Calculated properties

gaseous P(tBu)Cl2 by PBE0-D3(BJ) => d(P-C), centre to ligand 1.865 Å, d(P-Cl), centre to ligand 2.064 Å, IAO net atomic charge on the central phosphorus atom 0.64 e, atoms-in-molecules (AIM) charge of the central P atom 1.45 e